Computed values

Compound, System, Functional, Remark, Result
reaction Ru(CH2CHCHCH2)(PhEt)* → Ru(CH2CHCHCH)(PhEt)* + H* on Ru(0001) precovered with 10.1 H per nm², "1.59 nm² cell, PhEt: ethylbenzene", r2SCAN+rVV10//rev-vdW-DF2, the same calculation in rev-vdW-DF2 missed its lab check on clean surfaces' barriers; the search may have missed a lower arrangement of the layer, transition-state energy relative to the gas-phase reactant -2.63 eV; ΔETS relative to the clean surface (gas-phase reference for both) 0.93 eV
Mg_Ru substitutional defect in amorphous Ru80P20, averaged over sites, DFT (r2SCAN), not checked against measurements; a learned potential made the glass; sites were chosen for an easy hop of the host's atom, binding energy to a neighboring Ru vacancy (positive = attractive) 0.38 eV
amorphous In2O3, "O atom (bonded to 4 In; 3.28 Å from the defect) at interstitial H (charge +1; as a hydroxyl; nearest metals In at 2.4 Å, In at 2.6 Å, In at 2.7 Å, In at 2.9 Å and In at 3.0 Å)", DFT (r2SCAN), such values missed their lab check; a learned potential made the glass, C_Q (e²qQ/h) of ¹⁷O 3.24 MHz; η (EFG) 0.72
wurtzite aluminum nitride, "Ca atom occupying an Al lattice site neighboring a Mg atom occupying an Al lattice site, charge -1, spin 1/2, about Cs symmetry, nucleus: Al with 4 N at 1.89 Å, 4.15 Å from the atom with the most spin, mean of 2 alike", DD-PBE0 on HSE06 geometries, the isotropic part lacks core polarization, isotropic component of the aluminum-27 hyperfine interaction 0.52 MHz; ²⁷Al dipolar hyperfine coupling b (A∥ = a_iso + 2b) 0.25 MHz